DFT results

monoclinic Sn<sub>3</sub>TiZrSe<sub>10</sub> (#8); DFT-LDA (remark: doubtful: it includes the strain energy of another functional's geometry); energy of mixing from Zr2Sn3Se10 and Ti2Sn3Se10 in the C2/m structure: 2.439 meV/atom